Simulation summary

Q: What does r2SCAN+D3(BJ) give for CsBrF2 in R-3m?
A: The computed direct band gap is 3.664 eV.

Task: estimate the PET-OMAD-S+D3(BJ) (machine-learned potential) result for CuInGeS4 in I-4, no. 82.
Answer: Tr(κL)/3 at 300 K 5.995 W/m-K, in-plane (⊥ c) lattice thermal conductivity at 300 K 5.284 W/m-K, c-axis lattice thermal conductivity at 300 K 7.416 W/m-K and orientation-averaged phonon thermal conductivity at 300 K for isotopically pure material 6.057 W/m-K

Task: estimate the HSE06 result for Cu3N in Pm-3m (+2.4% biaxial strain in the (110) plane, other dimensions held).
Answer: wavenumber of the lowest-lying optical phonon at the Brillouin zone centre (negative if imaginary) 102.7 cm⁻¹

Task: estimate the LDA result for AuSb in P6_3/mmc, no. 194.
Answer: mean density of states in a window of roughly ±0.2 eV centred on EF 0.375 states/eV per atom and average band velocity magnitude at EF 8.740 10⁵ m/s